Calculations on a neutral Li vacancy (site 1 of 2) in Li2Zn (space group Cm) (27-atom cell) with PBE+D3(BJ) yield an average DOS within approximately ±0.4 eV of the Fermi level of 0.389 states/eV per atom. With DFT-LDA, we obtain for In4SeS3 (space group Pm-3m) an average DOS within approximately ±0.4 eV of the Fermi level of 0.453 states/eV per atom, a polycrystalline shear modulus in the Voigt-Reuss-Hill approximation of 17.38 GPa, a Hill Young's modulus EH of 48.14 GPa, a ν_VRH of 0.385, a longitudinal acoustic velocity (polycrystalline average) of 3.937 km s⁻¹ and a transverse elastic wave velocity in the polycrystal of 1.705 km s⁻¹. With DFT (PBEsol), we obtain for a neutral titanium vacancy defect in C54 titanium digermanide (space group Fddd) (calculated in a cell of 36 atoms) an average DOS within approximately ±0.4 eV of the Fermi level of 0.449 states/eV per atom. With r2SCAN meta-GGA, we obtain for a neutral F interstitial in Sn3Ge5 (space group R3m) (32-atom cell) an average DOS within approximately ±0.4 eV of the Fermi level of 0.102 states/eV per atom.